Compound, Space group, System, Theory, Remark, Result
Co(CH2CHCH2) adsorbed on the Al/Co-terminated CoAl(110) surface, -, -, rev-vdW-DF2, this method missed its lab check; the program warned about an electronic state, "E_form (ref. Co(s), CH4(g), H2(g)) 2.96 eV"
a-InGaZnO4 cooled at a rate of 270 × 10¹² K/s, -, "Zn atom (with a share of the trapped electrons; neighbours O at 1.91 and 1.93 Å; nearest metal In at 2.61 Å; 1.48 Å from the defect) at an O vacancy holding one H (charge -1; as H on metal; the missing O was bonded to 2 In and 1 Ga; nearest metals Zn at 1.5 Å, In at 1.9 Å, Zn at 2.1 Å, Zn at 2.6 Å and Ga at 3.0 Å)", r2SCAN meta-GGA, "not checked against measurements; a learned potential made the glass; metals trap two of the electrons, and in HSE06 such forms are almost never as stable as charge +1; includes a lasting rearrangement of the glass; without the cell's charged background, about 0.2 eV higher per unit of positive charge; with the core hole its sign may differ", "Zn 1s binding energy shift in the initial-state approximation, relative to the Zn mean in the pristine film 1.13 eV; defect-induced initial-state shift in the Zn 1s binding energy of the same atom 1.07 eV"
bare Cu(111), -, "reaction HfCp(NMe2)3 → C11H22HfN3* + H* (by C-H scission; HfCp(NMe2)3 = (cyclopentadienyl)tris(dimethylamido)hafnium) at a full inhibitor layer of benzenethiol (bound by PhSH → C6H5S* + ½ H2; 5.4 per nm²), less one molecule per cell,, 1.48 nm² cell, gas at 10 Pa", transition-state theory on optB88-vdW//r2SCAN+rVV10, "not checked against measurements; a higher saddle may lie on the way; a surface atom is drawn up, over an unknown barrier; an unconfirmed saddle; with estimated vibrations", activation energy for reaction out of the adsorbed state from the Arrhenius equation at 250 °C 2.60 eV; base-10 logarithm of the unimolecular rate constant from the adsorbed state in s⁻¹ at 250 °C -12.4; log10 of the fraction of impinging molecules that react at 250 °C -24.2
AlN(0001) with NH2 (θ = 3/4) and NH3 (θ = 1/4) coadsorbed on separate top-layer Al atoms, -, "F atom (in CHF2; bonded to C; accepting 2 H bonds from N; one of 2 alike) of reacted CF2 (turned into CHF2 (with H from the slab, on N)), coverage 1.00 per nm²", r2SCAN ΔSCF on r2SCAN+rVV10 geometries, "its lab check passed, but had no case like this; the slab has an unscreened polarization field; the slab's own field lowers the top's lines by roughly 0.55 eV against the substrate's; other products may be lower", "F 1s BE (vs. E_vac of the adsorbate-free surface, one-point calibration to experiment) 690.35 eV"
"free-standing TiO2 in the rutile structure (P42/mnm, (101) slab, thickness = 6 cation layers)", -, "at -2% biaxial strain, bare", LDA on r2SCAN+rVV10 geometries, not checked against measurements, "surface energy σ (mean of both faces, relative to the equally strained crystal) 1.40 J m⁻²; absolute vacuum-level difference between the two surfaces 0.00 eV"
HfCl4···Si(OH)(OSiH3)3 reactant complex leading to Hf(OSi(OSiH3)3)Cl3 and HCl in the gas phase, -, singlet; second reactant: a molecular model of a lone silanol; surface modeled: silica, PW6B95-D3(BJ)//ωB97X-D3(BJ), not checked against measurements, enthalpy change from the free reactants at 298 K -93.1 kJ/mol
amorphous In-Zn mixed oxide with a molar In-to-Zn ratio of 5:1, -, "O atom (bonded to 4 In at 2.12 to 2.22 Å), defect-free, quenched sample 1", r2SCAN meta-GGA, such values missed their lab check; a learned potential made the glass, ¹⁷O quadrupole coupling constant (C_Q) 0.74 MHz; η (EFG) 0.64
B-substituted wurtzite Ga0.75Sc0.25N (8.33% cation-site substitution), -, "stress-free, one quasi-random Ga32Sc12B4N48 cell, uniform polarization reversal through the layered hexagonal structure", DFT (PBEsol), not checked against measurements, "polarisation switching barrier 236.6 meV per formula unit; reaction energy of polarization switching, E_final − E_initial, without dopant rearrangement 1.2 meV per formula unit"
surface reaction PH3(ads) → PH2(ads) + H(ads) on the Mo/N-terminated (001) plane of β-Mo2N, -, -, r2SCAN+rVV10//rev-vdW-DF2, the same calculation in rev-vdW-DF2 missed its lab check; the saddle is mainly another motion than the bond's breaking, "forward barrier E_a,fwd, referenced to the adsorbed reactant 0.10 eV; E_TS − E(gas-phase reactant) -1.27 eV"
YGe3, Cmcm, "r2SCAN structure, axes c < a < b", HSE06 hybrid DFT, -, "ballistic-limit conductance per cross-sectional area, current crossing the (111) plane 0.521 ×10¹⁵ S/m²"
the gas-phase dissociative electron attachment e⁻ + ScF → Sc + F⁻, -, -, ωB97M-V//ωB97X-D3(BJ), not checked against measurements; spin-contaminated, thermochemical onset at 0 K 2.77 eV
monoclinic polymorph of ZrO2 (space group P21/c), -, "clamped to the polar phase's (011) plane at +2% biaxial strain, in its own lowest orientation", DFT-LDA, not checked against measurements, calculated E_gap 3.89 eV
LaF3(0001) surface, -, "ligand transfer F* + TiCl4 → Cl* + TiFCl3, which hands Cl to a top La atom (originally bonded to 9 F), 1.33 nm² cell", HSE06-D3(BJ)//r2SCAN+rVV10, not checked against measurements; other bonds change too, "ΔE_rxn (separated reactants → separated products) -0.44 eV; reaction energy from the separated reactants to the adsorbed products, before desorption -1.78 eV; energy change on desorption of the gaseous product 1.33 eV"
atomic H adsorbed on Si-terminated CoSi2(111) precovered with 13.5 Si per nm², -, 1.12 nm² cell, optB88-vdW//rev-vdW-DF2, the same calculation in rev-vdW-DF2 missed its lab check on clean surfaces, ΔE_f (vs. H2(g)) -0.41 eV; change in adsorption energy relative to the clean surface (positive = weaker binding) -0.10 eV
the reaction Mo(CO)4* → Mo(CO)3* + CO* on Si-terminated tetragonal MoSi2(112), -, -, harmonic transition-state theory on rev-vdW-DF2, this method missed its lab check on barriers, "log10 k_f(200 °C) in s⁻¹ 3.1; log10 k_f(300 °C) in s⁻¹ 5.0; log10 k_f(400 °C) in s⁻¹ 6.3; log10(k_rev/s⁻¹) at 300 °C, per site at unit coverages 1.7"
free-standing (001) slab of polar orthorhombic (Pca21) Hf0.5Zr0.5O2 with 2 cation layers, -, "polar axis c, Hf and Zr in alternate planes, with 1 × (OH⁻ added on the positive face and H⁺ added on the negative face) per 26 Å² cell", LDA on r2SCAN+rVV10 geometries, not checked against measurements; it may have no barrier to the lower form; only metastable, "surface energy σ (mean of both faces, relative to the crystal and free H2O at 0 K) 1.19 J m⁻²; E_rel w.r.t. monoclinic P21/c bulk and H2O(g) at 0 K 1024.7 meV per cation"
GaAs, F-43m, "periodically ordered alloy containing 1 Al_Ga per 4 Ga lattice sites, neutral Ga3AlAs4 cell of symmetry P-43m, in tension along [111], other stresses relaxed", RPBE, -, true tensile stress at 14.2% strain 9.94 GPa; true tensile stress at 15% strain 9.92 GPa; true tensile stress at 16.2% strain 9.66 GPa; true tensile stress at 17.5% strain 8.74 GPa
interstitial H near the interface of Hf0.5Zr0.5O2/SiO2 on Si(001), -, "1.5 Å into the amorphous Hf0.5Zr0.5O2 from interface 3, the second interface of SiO2 with Hf0.5Zr0.5O2, bonded to 1 O at charge +1, bonded to 1 Hf at charge -1", HISS, one site in one model; the same calculation in HSE06 missed its lab check, "Hubbard U of the defect level, U_eff, with q = 0 as the middle charge state -2.80 eV"
bare TiN(100), -, "F atom (bonded to Ti of the surface) of reacted HF (split into F (on Ti) and H (on Ti)), coverage 0.86 per nm²", r2SCAN ΔSCF on r2SCAN+rVV10 geometries, not checked against measurements; other products may be lower, "F 1s core-level shift (CLS) from F bound to H in gas-phase HF after conversion to the vacuum scale by adding the adsorbate-free surface's work function -7.60 eV; F 1s CLS in the initial-state approximation, relative to F bonded to H in gas-phase HF, after addition of the adsorbate-free slab's work function -2.52 eV; final-state component ΔE_final of the F 1s shift from F bonded to H in HF gas, after addition of the work function of the surface without adsorbate -5.08 eV"
bromellite (BeO), -, "beryllium–oxygen divacancy (V_Be–V_O), charge -2, atom: Be with 3 O at 1.69 to 1.71 Å, 1.5 Å from the defect", r2SCAN ΔSCF, "such values missed their lab check, which had only other elements", Be 1s core-level binding energy shift from the defect-free crystal -2.05 eV; initial-state contribution to the Be 1s core-level shift relative to the perfect crystal -1.16 eV; final-state term of the Be 1s CLS (referenced to the defect-free bulk) -0.89 eV
gaseous BaO⁻, -, "doublet, anion of: barium monoxide", ωB97X-D3(BJ), -, ZPE correction 0.040 eV; vibrational frequency (harmonic) 642 cm^-1
amorphous phase of In-Ga-Zn-O with 4:1:1 cation stoichiometry, -, "O atom (bonded to 2 In and 1 Ga; 2.07 Å from the defect) at an O vacancy (charge +2; the missing O was bonded to 3 In and 1 Ga; nearest metals Ga at 2.1 Å, In at 2.5 Å, In at 2.5 Å, In at 2.6 Å and Zn at 2.8 Å)", LAK on r2SCAN geometries, such values missed their lab check; a learned potential made the glass, ¹⁷O quadrupole coupling constant (C_Q) 3.62 MHz
IrAl, Pm-3m, "self-supporting film (orientation (110), thickness 1.06 nm), 5 atomic layers, with 7.9 O atoms/nm² adsorbed in an ordered layer on the top face", r2SCAN meta-GGA, not checked against measurements, "surface binding energy per adsorbed O atom with respect to ½ O2 (negative if favourable, not ZPE-corrected) -3.10 eV"
LaMgAg, P-62m, r2SCAN structure, r2SCAN + SOC + Boltzmann transport with a constant mean free path, not checked against measurements, "relative resistivity change in a transverse magnetic field (orbital effect, averaged over three axes, B times mean free path of 100 T nm) 2.0 %; relative resistivity change in a transverse magnetic field (orbital effect, averaged over three axes, B times mean free path of 1000 T nm) 64 %; three-axis-averaged longitudinal orbital magnetoresistance at Bλ = 100 T·nm 1.1 %; three-axis-averaged longitudinal orbital magnetoresistance at Bλ = 1000 T·nm 22 %"